SrV3O8 in C2/c (temperature: 300) was studied in r²SCAN+U (remark: without scattering by spins), where its maximum directional κ_L at 300 K from the r2SCAN+U phonon Boltzmann transport equation equals 3.10 W m-1 K-1, its average lattice thermal conductivity of the isotopically pure crystal at 300 K (BTE, r2SCAN+U) equals 2.35 W m-1 K-1, its lattice thermal conductivity along the a axis at 300 K from the Boltzmann transport equation with r2SCAN+U equals 2.02 W m-1 K-1, its lattice contribution to the thermal conductivity along b at 300 K (Peierls–Boltzmann equation, r2SCAN with a Hubbard U correction) equals 3.10 W m-1 K-1 and its κ_ph ∥ c (300 K, BTE, r2SCAN with Hubbard U) equals 2.00 W m-1 K-1.